DFT results

* amorphous Al$_{2}$O$_{3}$/amorphous InGaZnO$_{4}$ heterostructure, In atom (bonded to 3 O at 2.06 to 2.19 Å and 1 N at 2.16 Å; bonded to the added N; 1.0 Å into the amorphous Al2O3 from the interface) at an O vacancy with added N (charge -1; 2.6 Å into the amorphous Al2O3 from the interface) in a stack: PBEsol ΔSCF on HSE06 geometries (remark: atoms' shifts narrowly missed their lab check; one small model of the interface; includes a wider rearrangement of the stack; the band offset between the layers probably has the wrong sign) core-level In 3d binding-energy shift (relative to the mean line inside the amorphous InGaZnO4 without the defect) 0.31 eV, initial-state part of the In 3d shift (relative to the mean line inside the amorphous InGaZnO4 without the defect) 0.24 eV, final-state (screening) part of the In 3d shift (relative to the mean line inside the amorphous InGaZnO4 without the defect) 0.07 eV
* gas-phase dissociation RuCpEt(CO)⁺ → RuEt(CO)⁺ (rearranged) + Cp: ωB97M-V//ωB97X-D3(BJ) (remark: not checked against measurements; a ground state's spin is unsure) dissociation energy at 0 K 4.00 eV
* low-density amorphous InGaZnO$_{4}$ (5.53 g/cm³), Zn atom (bonded to 4 O; 3.70 Å from the defect) at an O vacancy (charge +2; the missing O was bonded to 2 In and 1 Zn; nearest metals Zn at 2.8 Å, In at 2.9 Å, Zn at 3.2 Å, In at 3.3 Å and Ga at 3.6 Å): HSE06 on r2SCAN geometries (remark: such values missed their lab check; a learned potential made the glass) quadrupole coupling C_Q of ⁶⁷Zn 11.7 MHz
* reaction Rh(EtCp)(cod)* + H* → Rh(cod)* + EtCpH* on Rh(211), EtCpH: 1-ethylcyclopentadiene, cod: 1,5-cyclooctadiene: rev-vdW-DF2 (remark: this method missed its lab check; the barrier may be far too high, as the path may not begin at the reactant's lowest pose; only an estimate, as no saddle converged) activation barrier from the separately adsorbed reactants 1.44 eV
* aqueous cleavage of the Si-O bond of SiH(SiH3)2-OH (a cluster model of silicon) by F⁻, 1 M etchant, 3 more waters treated explicitly, associative channel: ωB97M-V/C-PCM//B3LYP-D4 (remark: this method missed its lab check) Gibbs energy of the reactant complex relative to the separated reactants (25 °C) 21.2 kJ/mol, Gibbs energy of the first transition state relative to the separated reactants (Si-F forms, 25 °C) 37.7 kJ/mol, Gibbs energy of the intermediate relative to the separated reactants (adduct, 25 °C) 25.9 kJ/mol, Gibbs energy of the second transition state relative to the separated reactants (Si-O breaks and 2 H transfers, 25 °C) 81.6 kJ/mol, Gibbs energy of the product complex relative to the separated reactants (25 °C) 25.5 kJ/mol
* amorphous phase of In-Ga-Zn-O with 3:1:2 cation stoichiometry, In atom (bonded to 6 O; 3.72 Å from the defect) at interstitial H (charge +1; as a hydroxyl; nearest metals Ga at 2.4 Å, In at 2.6 Å, In at 2.6 Å, Zn at 2.7 Å and In at 2.8 Å): r²SCAN (remark: not checked against measurements; a learned potential made the glass; without the cell's charged background, about 0.2 eV higher per unit of positive charge; with the core hole its sign may differ) initial-state In 1s binding-energy shift (relative to its element's mean in the defect-free film) 0.16 eV, initial-state In 1s binding-energy shift (relative to the same atom without the defect) 0.04 eV
* AlN (aluminum nitride), nitrogen vacancy defect, N↑ − N↓ equivalent to 0 μB at q = +1 and 1 μB at q = 0: HISS + one-dimensional multiphonon theory with HSE06 coupling (remark: from an extrapolated curve; other routes probably dominate; such values missed their lab check badly, and real capture can be far faster) direct multiphonon capture cross-section at 300 K (electron capture at charge +1) 9.3e-17 cm²
* Σ11 (110) twist grain boundary in fcc Cu: r²SCAN shortest Cu-Cu distance 2.32 Å
* O vacancy near the interface of amorphous Al$_{2}$O$_{3}$ on bixbyite In$_{2}$O$_{3}$(001), 7.3 Å into the bixbyite In2O3 from interface 1, total charge 0, reaction: the O vacancy + H2 → 2 H on its cations: RPBE + transition-state theory with a kT/h prefactor (remark: one path at one site in one model; an end point may not be fully relaxed; may include a change elsewhere in the stack; not checked against measurements) log10 of the zero-point-corrected reverse rate per second (at 125 °C) -0.5, log10 of the zero-point-corrected reverse rate per second (at 400 °C) 5.2
* methylated a-SiO$_{2}$ (SiOCH model) with 2.8 Si-CH$_{3}$ and 1.4 OH per nm², reaction O-H* + Ru(EtCp)2 → O-Ru(EtCp)* + EtCpH (Ru(EtCp)2 = bis(ethylcyclopentadienyl)ruthenium) at a full inhibitor layer of butyltrihydroxysilane (bound by Si(nBu)(OH)3 → SiC4H11O3* + H*; 2.8 per nm²), surface cell area 1.45 nm²: rev-vdW-DF2//r2SCAN+rVV10 (remark: not checked against measurements; one patch of a glass that a learned potential made; the slab may have a lower form) reaction energy (from the separated reactants to the adsorbed products) 2.01 eV, reaction energy (from the separated reactants to the separated products) 2.90 eV
* RuAl (ruthenium aluminide) in Pm$\bar{3}$m, freestanding 1.9-nm-thick (110)-oriented thin film, slab of 9 atomic layers, ordered N adlayer (7.9 atoms/nm²) on the top surface: r²SCAN (remark: this method missed its lab check on elements' work functions) work function (mean of the top and bottom faces) 5.26 eV
* amorphous phase of In-Ga-Zn-O with 10:1:1 cation stoichiometry, O atom (neighbours In at 2.17 Å (which has 4 O), In at 2.18 Å (6 O), In at 2.21 Å (6 O), In at 2.39 Å (6 O); 3.0 Å from the defect) at an O vacancy (charge +1; the missing O was bonded to 3 In; nearest metals In at 2.0 Å, In at 2.2 Å, In at 2.3 Å, In at 3.1 Å and In at 3.6 Å): r²SCAN (remark: a learned potential made the glass; it may ionize in a larger cell; this form is never the stable one in HSE06) net s spin on the atom (in its PAW sphere) 0.005 electrons, net p spin on the atom (in its PAW sphere) 0.037 electrons
* gas-phase dissociative ionization e⁻ + HfCpH3 → HfCpH2⁺ + H + 2 e⁻: CCSD(T)//ωB97X-D3(BJ) (remark: not checked against measurements) thermochemical threshold energy at 0 K 9.73 eV
* gaseous MnCl(CO), name: carbonylchloromanganese: ωB97X-D3(BJ) zero-point energy 0.231 eV, lowest harmonic wavenumber 56 cm-1, highest harmonic wavenumber 2083 cm-1
* amorphous phase of In-Ga-Zn-O with 2:1:2 cation stoichiometry, Zn atom (bonded to 5 O; to 6 O without the defect; 2.84 Å from the defect) at an O vacancy holding two H (charge +2; as one H on metal and a hydroxyl; the missing O was bonded to 2 In and 2 Zn; nearest metals In at 2.2 Å, In at 2.6 Å, Zn at 2.7 Å, Zn at 3.0 Å and In at 3.8 Å): HSE06 on r2SCAN geometries (remark: such values missed their lab check; a learned potential made the glass; the structure isn't a minimum in HSE06) quadrupole coupling C_Q of ⁶⁷Zn -30.9 MHz
* a free-standing (110) film of 6 cation layers cut from tetragonal (P42/nmc) ZrO2, indexed on a 3.6 × 3.6 × 5.2 Å cell, with 2 × (O replaced by NH) on each face per 26 Å² cell: r2SCAN+rVV10 (remark: not checked against measurements; it may have no barrier to the lower form; only metastable) mean bond length in cation layer 1 (counted from the surface, mean of both faces) 2.104 Å, mean bond length in cation layer 2 (counted from the surface, mean of both faces) 2.165 Å, mean bond length in cation layer 3 (counted from the surface, mean of both faces) 2.151 Å